{"compound": "potassium metavanadate (KVO3)", "space_group": "Pbcm", "method": "DFT (r2SCAN)", "average on-site force constant of K [N/m]": 37, "average on-site force constant of V [N/m]": 795, "average on-site force constant of O [N/m]": 254}